compound  symmetry  theory  computed least direct gap [eV]
triclinic VInK2Br6  P-1, No. 2  HSE  1.19